Computed values

| Crystal | Symmetry | Case | Theory | Result |
|---|---|---|---|---|
| Ag4 Pd1 Sr1 | No. 187 | (10-10) biaxial strain, ε$_∥$ = -3%, ε$_⊥$ = 0 | r2SCAN | DOS within ~0.2 eV of E$_F$ 0.271 states/eV per atom; elastic strain energy 25.36 meV/atom; mean in-plane normal stress in the tension-positive convention -7.046 GPa |
| Ti4MoCu3 | P4/mmm | - | PBEsol | DOS within ~0.2 eV of E$_F$ 1.022 states/eV per atom; spin polarization near the Fermi level -0.55 %; G$_H$ 45.20 GPa; VRH Young's modulus 123.1 GPa; elastic stiffness coefficient c$_{11}$ 201.2 GPa; elastic stiffness coefficient c$_{12}$ 140.3 GPa |